DFT results

r²SCAN+rVV10 predicts that a surface N atom (bonded to 2 H, and to C of the adsorbate; donating an H bond to O; 1.7 Å above the adsorbate-free surface's top heavy atom) beside reacted CoCp(CO)2 (turned into C7H7CoNO2 (with NH2 from the slab, on Hf)) on aminated monoclinic HfO2(001), with 3.8 bridging NH2 and 3.8 bridging OH per nm² (coverage 0.95 per nm²) (remark: the surface is metastable, as it has a lower form; other products may be lower) has a minimum bond distance r_min(N–H) of 1.00 angstrom, a max. N-H bond distance of 1.02 angstrom, a N–C bond length to the adsorbate of 1.33 angstrom and a H-to-acceptor separation in the H bond donated to oxygen of 2.09 angstrom.
r²SCAN+rVV10 gives a surface N atom (bonded to 2 H, and to O of the adsorbate; accepting an H bond from N, donating an H bond to N; 0.5 Å above the adsorbate-free surface's top heavy atom) beside reacted atomic O (turned into H2NO (with NH2 from the slab, on Ga)) on GaN(10-10), with one NH2 on each top Ga and one H on each top N (coverage 1.01 per nm²) (remark: other products may be lower) a minimum bond distance r_min(N–H) of 1.02 angstrom, a max. N-H bond distance of 1.03 angstrom, a N–O bond length to the adsorbate of 1.45 angstrom, a hydrogen-bond distance to the H of the donor N–H group of 1.89 angstrom and a H-to-acceptor separation in the H bond donated to nitrogen of 2.08 angstrom.
r²SCAN+rVV10 predicts that a surface N atom (bonded to 2 H and Si, and to Al of the adsorbate; donating an H bond to N; 0.3 Å below the adsorbate-free surface's top heavy atom) beside the adsorbed product of the step N-H* + AlMe2(OiPr) → N-AlMe(OiPr)* + CH4 on α-cristobalite SiO₂(101) surface with 4.9 NH₂ groups per nm² (adsorbed at a surface density of 0.61 × 10¹⁴ per cm²) (remark: one of several forms of this termination; the surface is metastable, as it has a lower form; the product may have lower forms) has a minimum bond distance r_min(N–H) of 1.02 angstrom, a max. N-H bond distance of 1.03 angstrom, a d_N-Si of 1.79 angstrom, a N–Al bond length to the adsorbate of 2.05 angstrom and a H-to-acceptor separation in the H bond donated to nitrogen of 2.37 angstrom.